Calculations on Cs2WO2F4 (space group C2/c, no. 15) with r²SCAN yield a shear modulus of 12 GPa and a Young's modulus of elasticity of 30 GPa. Calculations on Na3Au5S4 (sodium gold sulfide) (space group R-3m, no. 166) with r²SCAN yield a shear modulus of 9 GPa and a Young's modulus of elasticity of 25 GPa. With r²SCAN, we obtain for Mg3Zr9C2N10 (space group P-3m1) a shear modulus of 178 GPa and a Young's modulus of elasticity of 427 GPa. With r2SCAN+D4, we obtain for zircon-type BiVO4 a shear modulus of 38 GPa and a Young's modulus of elasticity of 104 GPa. With r²SCAN, we obtain for Y2Ag7O2Br7Cl2 (space group I4/mmm) a shear modulus of 14 GPa and a Young's modulus of elasticity of 38 GPa. With r2SCAN+rVV10, we obtain for AgCuHgZnBr6 (space group P2221, no. 17) a shear modulus of 5 GPa and a Young's modulus of elasticity of 14 GPa. Calculations on langbeinite-type Cs2Mg2W3O12 with r2SCAN+U yield a shear modulus of 30 GPa and a Young's modulus of elasticity of 74 GPa. Calculations on 1T-Li2NiO2 with r2SCAN+U yield a shear modulus of 83 GPa and a Young's modulus of elasticity of 206 GPa. With r²SCAN, we obtain for CaNi2Al8 (space group Pbam) a shear modulus of 65 GPa and a Young's modulus of elasticity of 159 GPa. With r2SCAN+rVV10, we obtain for GeSbAsTe (space group R3m, no. 160) a shear modulus of 22 GPa and a Young's modulus of elasticity of 54 GPa. Calculations on PbSn3O8 (space group Immm) with r2SCAN+rVV10 yield a shear modulus of 83 GPa and a Young's modulus of elasticity of 218 GPa. With r²SCAN, we obtain for HfCuSi (hafnium copper silicide) (space group Pnma, no. 62) a shear modulus of 95 GPa and a Young's modulus of elasticity of 238 GPa. With r2SCAN+U, we obtain for NiSnGe2O7 (space group P1, no. 1) a shear modulus of 61 GPa and a Young's modulus of elasticity of 155 GPa. With PBEsol, we obtain for BaPdS (barium palladium sulfide) (space group P213, no. 198) a shear modulus of 16 GPa and a Young's modulus of elasticity of 44 GPa. With r²SCAN, we obtain for Cr3Tc2C4 (chromium technetium carbide) (space group R3m, no. 160) a shear modulus of 236 GPa and a Young's modulus of elasticity of 578 GPa. With r²SCAN, we obtain for SnTa2O6 (space group Cm) a shear modulus of 66 GPa and a Young's modulus of elasticity of 153 GPa. Calculations on GaSiAsSe (space group R3m, no. 160) with r2SCAN+rVV10 yield a shear modulus of 24 GPa and a Young's modulus of elasticity of 58 GPa. Calculations on PaNiC2 (space group P4/nmm) with r²SCAN yield a shear modulus of 132.2 GPa. With r²SCAN, we obtain for intermetallic LiCu2Al (space group Fm-3m, no. 225) a shear modulus of 49 GPa and a Young's modulus of elasticity of 127 GPa. With r²SCAN, we obtain for ScCuGe (scandium copper germanide) (space group P-62m, no. 189) a shear modulus of 76 GPa and a Young's modulus of elasticity of 186 GPa. With r²SCAN, we obtain for HfGeCl6 (space group R3, no. 146) a shear modulus of 5 GPa and a Young's modulus of elasticity of 12 GPa. Calculations on rock-salt MgTe with r2SCAN+rVV10 yield a shear modulus of 35 GPa and a Young's modulus of elasticity of 86 GPa. With r2SCAN+U, we obtain for YCuO3 (yttrium copper oxide) (space group Cmme, no. 67) a shear modulus of 41 GPa and a Young's modulus of elasticity of 112 GPa. With r²SCAN, we obtain for HfMnNi4Ga2 (space group R-3m) a shear modulus of 49 GPa and a Young's modulus of elasticity of 134 GPa. With PBEsol, we obtain for intermetallic CaScAu2 (space group Fm-3m, no. 225) a shear modulus of 24 GPa and a Young's modulus of elasticity of 65 GPa. Calculations on Be3GeP2S2 (space group P-4m2, no. 115) with r²SCAN yield a shear modulus of 69 GPa and a Young's modulus of elasticity of 166 GPa. Calculations on SbAs3O6 (space group P21, no. 4) with r²SCAN yield a shear modulus of 13 GPa and a Young's modulus of elasticity of 30 GPa. With r²SCAN, we obtain for TiRu2O6 (space group P42/mnm) a shear modulus of 103 GPa and a Young's modulus of elasticity of 272 GPa. With r²SCAN, we obtain for Pb5Bi4Sn2Te13 (space group P-1) a shear modulus of 20 GPa and a Young's modulus of elasticity of 48 GPa. Calculations on half-Heusler FeZrTe with r2SCAN+rVV10 yield a shear modulus of 84 GPa and a Young's modulus of elasticity of 213 GPa. With r²SCAN, we obtain for Y2GaP (space group Cmcm) a shear modulus of 51 GPa and a Young's modulus of elasticity of 125 GPa. With r²SCAN, we obtain for Th3SnO8 (thorium tin oxide) (space group P2/c, no. 13) a shear modulus of 86 GPa and a Young's modulus of elasticity of 222 GPa.